Calculations on an orthorhombic (Pca2_1) Hf₀.₅Zr₀.₅O₂(001) ferroelectric capacitor with Ti-terminated TiN(111) electrodes at zero bias (8 cation planes thick, ordered alloy, rock-salt TiN strained to fit the film, abrupt single-domain model, polarization counted from cubic fluorite, with 1 O removed for each outermost cation at its top interface, polarized away from the top interface) with r2SCAN+rVV10 (remark: not checked against measurements; an energy is sensitive to spin; the film became distorted at an interface; the reference film became distorted at an interface; includes any change in the interface's reconstruction) yield an uncorrected ΔE_red (stoichiometric → reduced interface, vs. O₂ at 0 K) of 5.74 eV per O removed.